Fm-3m MgS(100) on 4H SiC(11-20) | r2SCAN+rVV10 | work of separation 2.06 J/m² | shortest distance across 2.15 Å | interface dipole -2.07 eV
Ca3GeO(100) with a MgV2O6(001) overlayer | r2SCAN+rVV10 | work of separation 1.60 J/m² | shortest distance across 2.25 Å | interface dipole 2.37 eV
orthorhombic CaSnO3(100) with a FePd(001) overlayer | r2SCAN+rVV10 (remark: this method failed a lab check: work of separation) | work of separation 2.66 J/m²
Pm-3m TmIn3(100) on Fm-3m Au(100) | r2SCAN+rVV10 | work of separation 2.69 J/m² | shortest distance across 2.70 Å | contact potential -1.56 eV
Si(110) with a NaScO2(0001) overlayer, coincidence cell 3 | r2SCAN+rVV10 | work of separation 0.545 J/m² | shortest distance across 2.94 Å | interface dipole -3.27 eV
WSe2(0001) with an AgCl(100) overlayer | r2SCAN+rVV10 | work of separation 0.448 J/m² | shortest distance across 3.25 Å | interface dipole 0.606 eV
CaMg2Bi2(10-11) with a CaTe(100) overlayer | r2SCAN+rVV10 | work of separation 0.582 J/m² | shortest distance across 2.80 Å | interface dipole -0.232 eV
ZnSe(110) with a B(11-20) overlayer | r2SCAN+rVV10 | work of separation 1.27 J/m² | shortest distance across 1.97 Å | interface dipole -1.04 eV
TiSi2(010) [Fddd] with an YSi(010) overlayer, coincidence cell 3 | r2SCAN+rVV10 | work of separation 2.11 J/m² | shortest distance across 2.34 Å | contact potential -1.91 eV
Ti3SiC2(10-12) with a Sn(110) overlayer, coincidence cell 3 | r2SCAN+rVV10 | work of separation 1.80 J/m² | shortest distance across 2.21 Å | contact potential -0.0948 eV
BiOF(001) with a CuAu3(100) overlayer | r2SCAN+rVV10 (remark: this method failed a lab check: work of separation) | work of separation 0.730 J/m²
PbTe(110) with a ZnAl2O4(110) overlayer | r2SCAN+rVV10 | work of separation 0.705 J/m² | shortest distance across 2.29 Å | interface dipole 1.11 eV
BaSnO3(100) with a Se(10-10) overlayer | r2SCAN+rVV10 | work of separation 0.488 J/m² | shortest distance across 2.82 Å | interface dipole -0.403 eV
P4/nmm NaMgAs(001) on Fd-3m ZnFe2O4(100) | r2SCAN+rVV10 | work of separation 1.45 J/m² | shortest distance across 2.19 Å | interface dipole -3.17 eV
P63/mmc Ti2GaC(10-10) on F-43m BN(110) | r2SCAN+rVV10 (remark: this method failed a lab check: work of separation) | work of separation 1.25 J/m²
CuInS2(110) with a K2Pt(110) overlayer | r2SCAN+rVV10 | work of separation 1.04 J/m² | shortest distance across 2.56 Å | interface dipole -2.19 eV